Simulation summary

- reaction Ru(chd)* → Ru(cyclo[CH2CHCHCHCHCH])* + H* on Ru(10-15), chd: 1,3-cyclohexadiene: harmonic transition-state theory on RPBE//rev-vdW-DF2 log10 of the forward rate constant in s⁻¹ (200 °C) 10.4, log10 of the forward rate constant in s⁻¹ (300 °C) 10.8, log10 of the forward rate constant in s⁻¹ (400 °C) 11.1, log10 of the backward rate constant in s⁻¹ (300 °C, per site at unit coverages) 6.3